First-principles data

[r2SCAN ΔSCF] ZnGaInO4 (space group P2/m, #10), point defect Au_Ga, Ga and Zn ordered in rows, charge 0, atom: Zn with 5 O at 1.91 to 2.42 Å, 3.7 Å from the defect (remark: such values missed their lab check, which had only other elements): ΔEB(Zn 2p) relative to the perfect crystal = -0.28 eV, Zn 2p initial-state CLS vs. defect-free bulk = -0.22 eV, final-state contribution to the Zn 2p core-level shift relative to the perfect crystal = -0.06 eV